Calculated properties

Within ωB97M-V/SMD//B3LYP-D4, the third transition structure of aqueous HF2⁻ cleaving the Si-Ge bond of SiH(OH)2-GeH3 (SiGe cluster model) with NH4⁺ present (3 further explicit waters, etchant at 1 mol/L, its parts already together, associative path; at this point: H transfer) is found to have a central Si atomic charge (IAO) of 1.73 e and a leaving-germanium IAO charge of -0.16 e.
the third transition state in the aqueous cleavage of the Si-Si bond of SiH(OH)-Si on an edge of a ten-atom cage cut from silicon and capped with H, as on a (100) face (a cluster model of silicon) by HF2⁻ with NH4⁺ (3 further explicit waters, etchant at 1 mol/L, its parts already together, associative path; at this point: 2 H transfers) was studied in ωB97M-V/SMD//B3LYP-D4, where its central Si atomic charge (IAO) equals 1.29 e and its leaving-silicon IAO charge equals -0.23 e.
Within ωB97M-V/SMD//B3LYP-D4, the third transition state in the aqueous cleavage of the Si-Si bond of SiH(SiH3)(OH)-SiH3 (a cluster model of silicon) by OH⁻ with N(CH3)4⁺ (3 further explicit waters, etchant at 1 mol/L, its parts already together, associative path; at this point: H transfer) is found to have a central Si atomic charge (IAO) of 1.21 e and a leaving-silicon IAO charge of -0.05 e.
the third transition state in the aqueous cleavage of the Si-Si bond of Si(SiH3)(OH)2-SiH3 (a cluster model of silicon) by F⁻ (2 further explicit waters, etchant at 1 mol/L, associative path; at this point: H transfer) was studied in ωB97M-V/SMD//B3LYP-D4, where its central Si atomic charge (IAO) equals 1.56 e and its leaving-silicon IAO charge equals -0.11 e.